First-principles data

PBEsol run on beryllium mercury lead sulfide (BeHgPb2S4) (space group #111) finished: energy of formation = -0.37 eV/atom
PET-MAD-S 1.6 (machine-learned potential) run on ZrTi6Sb6 (space group P6/mmm) finished: energy of formation = -0.63 eV/atom
LDA run on Ir4LiNa3Sn4Ti4 (space group #215) (remark: doubtful: it includes the strain energy of another functional's geometry) finished: energy of formation = -0.45 eV/atom
r2SCAN+D3(BJ) run on In4TeSe2S (space group P2/m) finished: energy of formation = -0.61 eV/atom
r²SCAN run on InSSe2Y4 (space group #139) finished: energy of formation = -1.74 eV/atom
PBEsol run on MgS (magnesium sulfide) (space group #136) finished: energy of formation = -1.39 eV/atom; vs experiment: MgS (Fm-3m): formation enthalpy = -347 kJ/mol (298 K)
r2SCAN-L run on chromium copper nitride (Cr2CuN) (space group #59) (remark: doubtful: it includes the strain energy of another functional's geometry) finished: energy of formation = -0.09 eV/atom
PET-MAD-S 1.6+D3(BJ) (machine-learned potential) run on HfCl2Br2 (space group P2/c) finished: energy of formation = -1.99 eV/atom
LDA run on Cu-Au-In compound Cu5Au3In (space group #44) (remark: doubtful: it includes the strain energy of another functional's geometry) finished: energy of formation = 0.00 eV/atom
OFR2 run on Ir-Rh-Al compound IrRh2Al3 (space group #123) (remark: doubtful: it includes the strain energy of another functional's geometry) finished: energy of formation = -1.04 eV/atom
MACE-MPA-0 (machine-learned potential) run on ScIn3Bi2O4 (space group Amm2) finished: energy of formation = -1.32 eV/atom
PET-OMAD-S+D3(BJ) (machine-learned potential) run on BiBrCsI5Sn (space group #9) finished: energy of formation = -1.10 eV/atom
SG4 run on Ti3TaAl2C2 (space group P3m1) (remark: doubtful: it includes the strain energy of another functional's geometry) finished: energy of formation = -0.73 eV/atom
r²SCAN run on Al3GaGe4O14 (space group P1) finished: energy of formation = -2.37 eV/atom
r²SCAN run on RbZnAuTe2 (space group Cmme) finished: energy of formation = -0.67 eV/atom
r²SCAN run on scandium iron telluride (Sc4FeTe) (space group #15) finished: energy of formation = -0.44 eV/atom